First-principles data

formula & symmetry & system & theory & remark & result \\
\hline
CdHg$_{3}$Zn$_{3}$Te$_{7}$ & R3m, No. 160 & -1.2% biaxial strain parallel to (0001) & HSE & - & calculated VBM–CBM gap 0.75 eV \\
Sc$_{2}$IrNi$_{2}$Pt & C2/c, No. 15 & - & r²SCAN & - & average volume per atom 15.1 A^3/atom \\
Ti$_{2}$PdNi$_{3}$Al$_{2}$ & P3m1, No. 156 & uniaxially strained by -1% along [1-100] & r²SCAN & - & average volume per atom 13.7 A^3/atom \\
Hg$_{3}$SeTe$_{2}$ & I-4m2, No. 119 & +2.4% [100]/[001] shear strain & GGA-PBEsol & - & energy relative to the unstrained structure 1.155 meV per atom; shear component of the stress tensor 0.477 GPa \\
MnZn3Te2Se2 & Cmm2 & - & GGA-PBEsol & not the ground state & average volume per atom 24.8 A^3/atom \\
RuPt6Ni & P4/mmm & - & AM05 & - & near-Fermi-level density of states (DOS, window half-width ≈ 0.2 eV) 1.686 states/eV per atom; spin polarization P close to the Fermi level -8.65 %; largest on-site spin moment 0.483 μ_B \\
CaZrN$_{2}$O$_{8}$ & P-3, No. 147 & - & mBJ & - & direction-averaged hole mass m$_{h}$ (harmonic mean) 2.136 m_e \\
Mo4Zr & I4/m & - & SG4 & - & average volume per atom 16.3 A^3/atom \\
ordered In$_{0.4}$Al$_{0.6}$N & C2/m, No. 12 & +2% biaxial strain parallel to (001) & evGW@r²SCAN & - & calculated VBM–CBM gap 3.18 eV \\
Au$_{3}$Cd$_{4}$ & Immm, No. 71 & - & PET-OMat-S (machine-learned potential) & without LO-TO splitting & highest-frequency Γ mode without LO–TO splitting 145 cm^-1 \\
Fe5Pt4Ni & Pmmm & - & EAM (force field) & - & Voigt–Reuss–Hill shear modulus 47.34 GPa; aggregate Young's modulus Y (VRH) 131.1 GPa; VRH Poisson's ratio 0.384; aggregate compressional wave velocity V$_{P}$ 4.114 km s⁻¹; transverse acoustic velocity v$_{T}$ in polycrystalline form 1.783 km s⁻¹; Debye temperature derived from elastic moduli 258.6 K \\
HgZn4Se2Te3 & R3m & - & HSE & - & formation energy from the elements -0.59 eV/atom \\